{"compound": "elementary step H₂O* ⟶ OH* + H* on a Ru(0001) surface precovered with hexafluoroacetylacetonate at 1.3 nm⁻²", "system": "1.59 nm² cell, hfac: hexafluoroacetylacetonate", "method": "RPBE//rev-vdW-DF2", "remark": "the barrier may be too high, as the path starts above the reactants' lowest state", "transition-state energy relative to the adsorbed reactant [eV]": 1.33, "Ea of the reverse step, with the products adsorbed apart as the reference [eV]": 1.33}
{"compound": "CH₃CH₂CHC(a) → CH₃CHCHC(a) + H(a) on RuAl(110)-Al/Ru", "method": "optB88-vdW//rev-vdW-DF2", "remark": "the same calculation in rev-vdW-DF2 missed its lab check", "transition-state energy relative to the adsorbed reactant [eV]": 0.67}
{"compound": "cyclo[CH₂CH₂CH₂CH₂CH₂CH₂CH₂CH]* → cyclo[CH₂CH₂CH₂CH₂CH₂CH₂CHCH]* + H* on Rh(100)", "method": "rev-vdW-DF2", "remark": "this method missed its lab check", "transition-state energy relative to the adsorbed reactant [eV]": 0.21}
{"compound": "reaction Cu(CF3C(O)CC(CF3)O)(hfac)* → Cu(hfac)* + CF3C(O)CC(CF3)O* on Al/Cu-terminated θ-CuAl2(101)", "system": "hfac: hexafluoroacetylacetonate", "method": "optB88-vdW//rev-vdW-DF2", "remark": "the same calculation in rev-vdW-DF2 missed its lab check; the surface itself rearranges", "transition-state energy relative to the adsorbed reactant [eV]": 0.30}
{"compound": "SiClI₂(a) → SiClI(a) + I(a) on CoSi₂(110)-Co/Si", "method": "rev-vdW-DF2", "remark": "this method missed its lab check; the saddle has no imaginary mode on a rigid slab", "transition-state energy relative to the adsorbed reactant [eV]": 0.11}
{"compound": "cleavage of Al(CH₃)BrCl* into Al(CH₃)Br* + Cl* on a D0₂₃ ZrAl₃(110) slab terminated by Al", "method": "r2SCAN+rVV10//rev-vdW-DF2", "remark": "the same calculation in rev-vdW-DF2 missed its lab check", "transition-state energy relative to the adsorbed reactant [eV]": 0.16, "transition-state energy relative to the gas-phase reactant [eV]": -1.93}
{"compound": "H₂ dissociation (H₂* → 2 H*) on Ir(111) with 2.9 preadsorbed PF₃ per nm²", "system": "1.03 nm² of surface per periodic cell", "method": "rev-vdW-DF2", "remark": "this method missed its lab check on clean surfaces' barriers; a stray imaginary mode, so a lower structure may lie near; the saddle is mainly another motion than the bond's breaking", "transition-state energy relative to the adsorbed reactant [eV]": 0.13, "Ea of the reverse step, with the products adsorbed apart as the reference [eV]": 0.97, "transition-state energy relative to the gas-phase reactant [eV]": 0.02}
{"compound": "reaction Mo((CH3)3CN)2Cl2* → Mo((CH3)3CN)Cl2* + (CH3)3CN* on Mo(110) precovered with 5.7 CH3 per nm²", "system": "1.75 nm² of surface per periodic cell", "method": "rev-vdW-DF2", "remark": "this method missed its lab check on clean surfaces' barriers; a ligand has nearly left the adsorbed molecule; the barrier may be too high, as the path starts above the reactants' lowest state", "transition-state energy relative to the adsorbed reactant [eV]": 0.85}
{"compound": "the reaction CH3CH(CH3)NCHCHNC(CH2)CH3* → CH3C(CH2)NCHCHNC(CH3)CH3* + H* on Al-terminated NiAl(100)", "method": "RPBE//rev-vdW-DF2", "transition-state energy relative to the adsorbed reactant [eV]": 0.46, "transition-state energy relative to the gas-phase reactant [eV]": -2.34}
{"compound": "the reaction cyclo[CH(SiH3)CHCHCHCH]* → (Cp)* + SiH3* on Ni/Si-terminated NiSi(010) (axes b < a < c)", "method": "r2SCAN+rVV10//rev-vdW-DF2", "remark": "the same calculation in rev-vdW-DF2 missed its lab check", "transition-state energy relative to the adsorbed reactant [eV]": 1.47, "transition-state energy relative to the gas-phase reactant [eV]": -1.72}